Computed values

## zinc-blende GaAs [F-43m], Se on As's site next to Si on As's site, charge 0, atom: Ga with 1 Si at 2.37 Å, 2 As at 2.45 Å and 1 Se at 2.60 Å, 2.4 Å from the defect
r²SCAN results
ground-state partial charge on gallium from Bader analysis: 0.51 e
shift in the QTAIM atomic charge of Ga from its value in the defect-free crystal: -0.16 e